Simulation summary

Calculations on a surface O atom (bonded to H and 2 Zn; accepting an H bond from O; 0.2 Å above the adsorbate-free surface's top heavy atom) beside intact adsorbed SiHCl3 on hydroxylated w-ZnO(0001) with a bridging OH coverage of 5.6 nm⁻² (adsorbate coverage of 0.92 per nm²) with PBEsol ΔSCF on r²SCAN+rVV10 geometries (remark: its lab check passed, but had no case like this; the slab has an unscreened polarization field; the slab's own field lowers the top's lines by roughly 0.2 eV against the substrate's; at best metastable, as a reacted form is lower; a bond of the surface opens) yield an O 1s BE (vs. E_vac of the adsorbate-free surface, one-point calibration to experiment) of 534.82 eV and an O 1s CLS relative to the substrate component of 1.30 eV. Calculations on molecular O2 at an interstitial site in a-In-Ga-O (In:Ga atomic ratio 1:5) with DD-PBE0 (remark: a learned potential made the glass; not checked against measurements, and a related check on crystals missed) yield a SD of ε(0/-2) over sites next to voids of 0.14 eV, a SD of ε(0/-1) over sites next to voids of 0.31 eV and a SD of ε(-1/-2) over sites next to voids of 0.11 eV. With ωB97M-V/SMD//B3LYP-D4, we obtain for H3PO4-mediated Si–N bond breaking with H3O⁺ participation in the Si(NH2)F2-NHSiH3 cluster model of SiN_x in aqueous media (3 additional explicit water molecules, 1 M preassociated etchant, associative pathway) (remark: this method missed its lab check; in ωB97M-V/SMD it lies below a neighboring minimum, so is no barrier from that side) a free energy of the H-transfer transition state TS4 relative to the isolated reactants at 25 °C of -76.0 kJ/mol. With DFT (r2SCAN), we obtain for SiGe (space group F-43m) doped with Cd to 1.5×10²¹ cm⁻³ (6.25% substitution of Si) (ordered alloy phase, periodic dopants in the neutral charge state, undoped r2SCAN lattice vectors, spin-orbit effects omitted) (remark: the same calculation in HSE06 missed its lab check) a calculated ΔEg (undoped host, same hole density, jellium background) of 0.064 eV, an optical effective mass m*_opt of the dopant-free host with as many holes and a uniform neutralizing background of 0.394 m0 and an unscreened plasma energy Ep of the host crystal with the same hole density compensated by jellium instead of dopant ions of 3.20 eV. Calculations on the C-on-S substitutional defect in unsupported monolayer 2H-MoS2 subjected to 2% equibiaxial compression with hybrid DFT (HSE06) (remark: such sites, shapes and spins missed their lab check) yield a total magnetic moment (spin only) in charge state -2 of 0.0 μB, a separation between the C atom and its closest neighbour, Mo, for q = -2 of 2.00 Å and a Bader charge of the C atom in charge state -2 of -1.00 e. With transition-state theory on r²SCAN+rVV10, we obtain for the etch step (*N)2(*NH)Si(SH) + HF(g) + H2O(g) → (*N)2(*NH)SiF + H2O(g) + H2S(g) (HF replacing SH, with H2O as the proton's relay) on β-Si3N4(0001) with 6.0 NH2 and 6.0 NH per nm² (1.50 nm² cell) (remark: this method missed its lab check on barriers; a barrierless path may exist; a higher saddle may lie on the way) a log10 of the rate constant in s⁻¹ for reaction from the adsorbed state at 25 °C of -20.7, a log10 of the rate constant in s⁻¹ for reaction from the adsorbed state at 250 °C of -6.1 and a log10 of the rate constant in s⁻¹ for reaction from the adsorbed state at 600 °C of 1.6. With RPBE ΔSCF on r²SCAN+rVV10 geometries, we obtain for an N atom (bonded to 2 H and C, and to Si of the surface) of intact adsorbed tBuNH2 on clean NiSi(010) surface (indexed in Pnma with b as the shortest axis) (adsorbate coverage of 0.89 per nm²) (remark: its lab check passed, but had no case like this; the thin slab distorts; the surface is metastable, as it has a lower form) a N 1s BE (vs. EF, one-point calibration to experiment) of 400.59 eV. With DFT (r2SCAN), we obtain for Os diffusing by the vacancy mechanism in Cu in Fm-3m (replacing copper, with a copper-site vacancy as its partner) (remark: this method missed its lab check on differences between solutes) an activation energy of diffusion with equilibrium vacancies of 2.69 eV and a Q at fixed vacancy concentration of 1.53 eV.